LaCeCl$_6$ (P$\bar{6}$), neutral Kr in an interstitial position, relative to the pure elements, supercell of 24 atoms
functional: PET-OMat-S (machine-learned potential)
ΔE$_f$: 1.45 eV

InGaAlSb$_2$As (Pm), neutral Sb antisite on the Ga site (site 1 of 2), relative to the pure elements, supercell of 24 atoms
functional: PET-MAD-S 1.6 (machine-learned potential)
ΔE$_f$: 1.83 eV

ordered In$_{0.5}$Ga$_{0.25}$Al$_{0.25}$N (P3m1), neutral In antisite on the Ga site (site 2 of 2), relative to the pure elements, supercell of 48 atoms
functional: DFT-PBE
remark: doubtful: it includes the strain energy of another functional's geometry
ΔE$_f$: 1.29 eV

BaPt$_2$S$_3$ (P4$_1$2$_1$2), neutral Li in an interstitial position, relative to the pure elements, supercell of 24 atoms
functional: RPBE
remark: doubtful: it includes the strain energy of another functional's geometry
ΔE$_f$: 0.17 eV

ordered KTa$_{0.5}$Nb$_{0.5}$O$_3$ (Fm$\bar{3}$m), neutral Ta antisite on the Nb site, relative to the pure elements, supercell of 40 atoms
functional: SevenNet-0 (machine-learned potential)
ΔE$_f$: -1.17 eV

ordered MgGa$_{1.5}$Al$_{0.5}$O$_4$ (Imm2), neutral missing Mg atom, relative to the pure elements, supercell of 28 atoms
functional: DFT (LDA)
ΔE$_f$: 9.46 eV

Zn$_6$S$_2$Se$_3$Te (P3m1), neutral Se antisite on the S site (site 2 of 2), relative to the pure elements, supercell of 36 atoms
functional: DFT-PBEsol
ΔE$_f$: 0.21 eV

MgZn$_2$O$_3$ (P3m1), neutral missing Zn atom (site 2 of 4), relative to the pure elements, supercell of 36 atoms
functional: DFT-r2SCAN
ΔE$_f$: 6.18 eV

ZrTaC2 (P4/mmm), neutral C vacancy (next to 2 Ta and 4 Zr), 32-atom cell, from the pure elements
functional: DFT-PBE
ΔE$_f$: 0.94 eV

wurtzite CdS (P63mc), neutral Cd vacancy, 36-atom cell, S-rich
functional: optB88-vdW
remark: doubtful: it includes the strain energy of another functional's geometry
ΔE$_f$: 2.10 eV

ordered MoS$_{1.5}$Te$_{0.5}$ (P3m1), neutral Mo antisite on the Te site, relative to the pure elements, supercell of 24 atoms
functional: rev-vdW-DF2
ΔE$_f$: 3.51 eV

A15 Mo$_3$Ga, neutral Ga antisite on the Mo site, Ga-rich environment, 32 atoms per supercell
functional: MACE-MPA-0 (machine-learned potential)
ΔE$_f$: 0.41 eV

TiSnS$_2$Te$_2$ (P3m1), neutral missing S atom (next to 3 Ti), relative to the pure elements, supercell of 24 atoms
functional: DFT (LDA)
ΔE$_f$: 3.63 eV

ordered W$_{0.5}$Mo$_{0.5}$S$_{1.75}$Se$_{0.25}$ (Pm), neutral W antisite on the Mo site (next to 6 S), relative to the pure elements, supercell of 24 atoms
functional: DFT (LDA)
remark: doubtful: it includes the strain energy of another functional's geometry
ΔE$_f$: 0.22 eV

Hf$_2$InC MAX phase (P6$_3$/mmc), neutral Hf antisite on the In site, relative to the pure elements, supercell of 32 atoms
functional: PET-MAD-S 1.6 (machine-learned potential)
ΔE$_f$: 1.45 eV

K3TaO8 (I-42m), neutral O vacancy (5-fold site), 24-atom cell, from the pure elements
functional: DFT (LDA)
remark: doubtful: it includes the strain energy of another functional's geometry
ΔE$_f$: 0.39 eV

Ti$_3$Pt$_2$Pd$_3$Si$_8$ (Pm), neutral missing Pt atom (11-fold site), relative to the pure elements, supercell of 32 atoms
functional: DFT-PBEsol
ΔE$_f$: 2.39 eV

CuAu-I ordered InGaAs2 (P-4m2), neutral In-on-Ga antisite, 32-atom cell, from the pure elements
functional: DFT-PBE
ΔE$_f$: 0.17 eV

AuCuAl$_4$ (I422), neutral Cu antisite on the Au site, relative to the pure elements, supercell of 24 atoms
functional: DFT-PBEsol
ΔE$_f$: 0.28 eV

ordered Si$_{0.5}$Ge$_{0.5}$ (Ama2), neutral missing Si atom (next to 1 Ge and 3 Si), Ge-rich environment, 32 atoms per supercell
functional: DFT (LDA)
remark: doubtful: a label or description may not fit the structure that was computed
ΔE$_f$: 2.47 eV

SrCuSb (P6$_3$/mmc), neutral missing Cu atom, relative to the pure elements, supercell of 24 atoms
functional: DFT (LDA)
remark: doubtful: it includes the strain energy of another functional's geometry
ΔE$_f$: 0.30 eV

Ag$_3$Cu$_3$AlSn (Pm), neutral missing Al atom, relative to the pure elements, supercell of 32 atoms
functional: PET-MAD-S 1.6 (machine-learned potential)
ΔE$_f$: 1.61 eV

ordered Ge$_{0.125}$Si$_{0.875}$ (I$\bar{4}$2m), neutral missing Si atom (site 3 of 3), Ge-rich environment, 32 atoms per supercell
functional: DFT-PBEsol
remark: doubtful: it includes the strain energy of another functional's geometry
ΔE$_f$: 3.43 eV

ordered Sc$_{0.5}$In$_{0.5}$N (R$\bar{3}$m), neutral Sc antisite on the In site, relative to the pure elements, supercell of 28 atoms
functional: DFT (LDA)
remark: doubtful: it includes the strain energy of another functional's geometry
ΔE$_f$: -4.63 eV

ZnIn$_2$Se$_4$ (I$\bar{4}$), neutral missing In atom (site 2 of 2), referenced to the elemental phases, 35 atoms per supercell, biaxial ε$_∥$ = -1% in (001)
functional: DFT-PBE
remark: doubtful: it includes the strain energy of another functional's geometry
ΔE$_f$: 3.07 eV

CoNi$_2$Si$_6$ (P$\bar{3}$m1), neutral Si antisite on the Ni site, relative to the pure elements, supercell of 36 atoms
functional: DFT (LDA)
remark: doubtful: it includes the strain energy of another functional's geometry
ΔE$_f$: 2.77 eV

TaSiC$_2$ (R3m), neutral missing C atom (next to 3 Si and 1 Ta), relative to the pure elements, supercell of 28 atoms
functional: DFT-PBE
remark: doubtful: it includes the strain energy of another functional's geometry
ΔE$_f$: 1.55 eV

ordered In$_{0.125}$Ga$_{0.875}$As (P1), neutral missing Ga atom (site 7 of 7), relative to the pure elements, supercell of 32 atoms
functional: DFT-r2SCAN
remark: doubtful: it includes the strain energy of another functional's geometry
ΔE$_f$: 3.50 eV

Ga$_2$AlN$_3$ (P3m1), neutral missing Al atom, relative to the pure elements, supercell of 24 atoms
functional: MACE-MPA-0+D3(BJ) (machine-learned potential)
ΔE$_f$: 9.49 eV

Hf2SSeTe2 (Cm), neutral Se vacancy, 36-atom cell, from the pure elements
functional: DFT (LDA)
remark: doubtful: it includes the strain energy of another functional's geometry
ΔE$_f$: 3.14 eV

CaPd$_3$O$_4$ (Pm$\bar{3}$n), neutral missing O atom, relative to the pure elements, supercell of 32 atoms
functional: DFT-PBEsol
ΔE$_f$: 3.23 eV

ordered Sn$_{0.5}$Ge$_{0.5}$O$_2$ (P2/c), neutral missing Ge atom, relative to the pure elements, supercell of 24 atoms
functional: DFT-r2SCAN
ΔE$_f$: 12.07 eV